| compound | theory | remark | calculated Tauc gap [eV] | refractive index at 633 nm |
|---|---|---|---|---|
| amorphous Nb60Ti19Hf13Zr8 oxide | r²SCAN with HSE06's shift | a learned potential made the glass | 4.223 | 2.226 |